formula, case, theory, remark, "EB(Al 2p3/2) (adsorbate-free surface E_vac = 0, calibrated to one experimental line) [eV]"
clean α-Al₂O₃(0001), "surface Al atom (bonded to 3 O, and to Cl of the adsorbate; 0.5 Å above the adsorbate-free surface's top heavy atom) beside reacted GeCl4 (split into Cl3Ge (on Al and O) and Cl (on Al)), surface coverage 0.73 nm⁻²", PBEsol ΔSCF on r2SCAN+rVV10 geometries, "its lab check passed, but had no case like this; its calibration, in a metal, may not carry over; other products may be lower", 77.75